Computed values

With r2SCAN+rVV10, we obtain for GeSb2S2Te2 (space group I-4m2) a V/N of 27.7 Å³ per atom.

Calculations on MgGeNBi (space group P3m1) with DFT-r2SCAN (remark: without LO-TO splitting) yield a highest optical phonon frequency at Γ of 648 1/cm.

With PET-OMat-S (machine-learned potential), we obtain for Fe3HgC (space group Pm-3m, no. 221) a wavenumber of the lowest-lying optical phonon at the Brillouin zone centre (negative if imaginary) of 126.9 1/cm.

With DFT-PBEsol, we obtain for a 2D slab of HfZr2S6 (+3% uniaxial strain in its plane, at right angles to a shortest lattice vector, other dimensions held) an E_vac − E_CBM of 5.26 eV.